Computed values

We ran PBE0-D3(BJ)/SMD//B3LYP-D4 on H<sub>3</sub>O⁺-assisted Si–O bond scission of Si(OH)<sub>3</sub>-OH by aqueous HF (3 further explicit waters, etchant at 1 mol/L, its parts already together, associative path) (remark: this method missed its lab check) and found that its G(product complex) − G(separated reactants) at 25 °C is -9.3 kJ/mol.
When the aqueous cleavage of the Si-N bond of Si(NH2)(OH)2-NHSiH3 (a cluster model of silicon nitride) by H3PO4 with H3O⁺ (3 further explicit waters, etchant at 1 mol/L, its parts already together, associative path) is calculated with LC-ωPBE-D3(BJ)/SMD//B3LYP-D4 (remark: this method missed its lab check), the G(product complex) − G(separated reactants) at 25 °C is -67.1 kJ/mol.